DFT results

* Fe2Ni3 in #71: PBE net magnetic moment μ 1.45 μB/atom [experimental value: Fe0.4Ni0.6 (alloy, Fm-3m): saturation moment per atom = 1.45 μB]
* WSSe in #164, sheet, 2 monolayers: LDA (VWN) (remark: doubtful: it includes the strain energy of another functional's geometry) cleaving energy 0.22 J/m^2
* VMoS2Se2 in P-6m2, neutral Mo vacancy, 24-atom cell, from the pure elements: PBE+D3(BJ) E_form 6.84 eV
* KAlMo2O8 (potassium aluminum molybdate) in #164, (10-10) slab, 9.7 Å thick: PBE specific surface energy 1.90 J/m^2